Calculated properties

Within r²SCAN+D3(BJ)-ATM, Sb substituting for Si in Zn2GeSi2O8 (C2/m) (25% Sb) is found to have a calculated largest gap near EF of 1.906 eV and a calculated HOMO-LUMO gap of 0.000 eV.

ordered Sr0.5Ca1.5SnO4 (#38) was studied in DFT (PBEsol) (remark: doubtful), where its reciprocal of the direction-averaged inverse hole effective mass equals 1.258 m_0.

Within DFT (r2SCAN), a Ge atom occupying a Si lattice site in 2H-silicon carbide (#186) (substitution level 1/24) is found to have a median energy of optical transitions of 7.904 eV.

Mg2GaBiN4 (#26) was studied in DFT (PBEsol), where its average volume per atom equals 13.5 Å³/atom.